We ran transition-state theory on HSE06-D3(BJ)//r2SCAN+rVV10 with a ωB97M-V cluster correction on the reaction N-H* + SiH2I2 → N-SiHI2* + H2 (first ligand exchange) on β-Si3N4(0001) slab with 6.0 NH2 and 6.0 NH surface sites per nm² (cell area 1.50 nm²) (remark: r2SCAN+rVV10 missed its lab check on barriers) and found that its common logarithm of the rate coefficient in s⁻¹ for reaction from the adsorbed state at T = 300 °C is -0.1 and its common logarithm of the rate coefficient in s⁻¹ for reaction from the adsorbed state at T = 400 °C is 1.8.
When the aqueous cleavage of the Si-O bond of SiF2-O in the ring SiF2O(SiH2O)4 (a cluster model of SiO2) by HF with H3O⁺ (reactants plus 3 explicit H2O, preformed etchant complex conc. 1 M, associative mechanism) is calculated with ωB97M-V/SMD//B3LYP-D4 (remark: this method missed its lab check), the in vacuo electronic energy contribution to the free energy of activation at 25 °C is -17.1 kJ/mol, the ΔΔG‡_solv (continuum model, 25 °C) is -6.4 kJ/mol, the zero-point correction to the Gibbs free energy barrier at 25 °C is 15.6 kJ/mol, the thermal enthalpy component of the free energy barrier at 25 °C is -3.0 kJ/mol and the contribution of the entropy of activation to ΔG‡ at 25 °C (−TΔS‡) is 64.5 kJ/mol.
We ran HSE06 on r2SCAN geometries on an O atom (neighbours Ga at 1.86 Å (which has 4 O), In at 2.04 Å (3 O), Zn at 2.06 Å (4 O); 2.55 Å from the defect) at an O vacancy holding one H (charge 0; as H on metal; the missing O was bonded to 2 In, 1 Ga and 1 Zn; nearest metals Ga at 1.8 Å, Zn at 1.8 Å, In at 2.3 Å, In at 3.5 Å and In at 3.6 Å) in a-InGaZnO4 obtained at a quenching rate of 270 K ps⁻¹ (remark: a learned potential made the glass; this form is never the stable one in HSE06) and found that its site-projected s spin magnetisation (PAW sphere) is 0.006 electrons and its p component of the local spin magnetization in the PAW sphere is 0.090 electrons.
When the gas-phase dissociative electron attachment e⁻ + Si(OH)(OtBu)2 → Si(OtBu)2 + OH⁻ is calculated with r2SCAN-D4//ωB97X-D3(BJ) (remark: not checked against measurements), the thermochemical onset at 0 K is 2.02 eV.
When O interstitial in amorphous In-Zn-O (In:Zn = 5:1) (at a site where it relaxes in charge state 0 to a peroxide ion, with O–In bonds of 2.12 and 2.19 Å on one O and 2.18 and 2.42 Å on the other) is calculated with hybrid DFT (HSE06) (remark: a learned potential made the glass; not checked against measurements, and a related check on crystals missed; the RPA puts such levels lower in energy; one site in one model), the (0/2−) thermodynamic transition level below the conduction band edge is 0.23 eV.
When C2/m β-Ga2O3 with 4.17% Si-for-Ga substitution (1.6×10²¹ dopants per cm³) (r2SCAN cell dimensions of the dopant-free crystal, periodic neutral dopants on 4-coordinate sites with O ligands, local point group m, spin-orbit effects excluded) is calculated with LAK on r2SCAN geometries (remark: not checked against measurements), the EF − EC (rigid-band approximation, undoped host at the same electron concentration) is 1.339 eV and the Fermi-level DOS of the undoped crystal in the rigid-band approximation (RBA) at the same electron density n is 2.3e+21 per eV per cm³.
When gaseous SeMe2 (name: dimethylselenium) is calculated with binary-encounter-Bethe (BEB) theory on Hartree-Fock orbitals with an ωB97M-V threshold (remark: not checked against measurements), the 10 eV total electron ionisation (EI) cross-section is 0.512 Å², the 12 eV total electron ionisation (EI) cross-section is 1.15 Å², the 15 eV total electron ionisation (EI) cross-section is 2.34 Å², the 20 eV total electron ionisation (EI) cross-section is 4.67 Å², the 30 eV total electron ionisation (EI) cross-section is 7.83 Å² and the 50 eV total electron ionisation (EI) cross-section is 10.1 Å².
When the dication [Hg(NH3)(H2O)5]²⁺ in water (S = 0 state in an octahedral environment) is calculated with B3LYP-D4/C-PCM with 12 explicit outer waters, the avg. d(Hg–NH3) is 2.123 angstrom, the average Hg–OH₂ bond length is 2.621 angstrom, the number of H-bonds donated by the solute to the outer waters is 12 and the number of hydrogen bonds donated to the solute by outer-shell water molecules is 4.